formula & case & functional & remark & result \\
\hline
H-terminated Si(001)-(2×1) & reaction GeCl4(g) + H* → GeCl3* + HCl(g) (exchange with a surface group; the two bonds swap partners) at a surface Si atom, surface supercell of 2.36 nm² & transition-state theory on ωB97M-V//r²SCAN+rVV10 with a CCSD(T) cluster correction & not checked against measurements & log10(rate/s⁻¹) per free site from the gas at 1 Torr, 400 °C -8.8; log10(rate/s⁻¹) per free site from the gas at 1 Torr, 600 °C -6.1; log10(rate/s⁻¹) per free site from the gas at 1 Torr, 800 °C -4.3; log10(rate/s⁻¹) per free site from the gas at 1 Torr, 1000 °C -3.1; log k (base 10, s⁻¹) referenced to the adsorbed state, T = 400 °C -0.5; log k (base 10, s⁻¹) referenced to the adsorbed state, T = 600 °C 2.7 \\
α-cristobalite SiO2(101) with 4.9 single silanols per nm² & etch step (*O)3Ge(OH) + HCl(g) → (*O)3GeCl + H2O(g) (HCl replacing OH; Ge in place of the reacting Si atom), 1.63 nm² cell & transition-state theory on r²SCAN+rVV10 & this method missed its lab check on barriers & log10(r/s⁻¹) for barrier crossing per vacant site from the gas at 1 Torr and 25 °C -0.9; log10(r/s⁻¹) for barrier crossing per vacant site from the gas at 1 Torr and 250 °C 0.4; log10(r/s⁻¹) for barrier crossing per vacant site from the gas at 1 Torr and 600 °C 1.1; decadic logarithm of the barrier-crossing rate constant in s⁻¹ from the adsorbed state at 25 °C 3.0; decadic logarithm of the barrier-crossing rate constant in s⁻¹ from the adsorbed state at 250 °C 6.9; decadic logarithm of the barrier-crossing rate constant in s⁻¹ from the adsorbed state at 600 °C 8.9 \\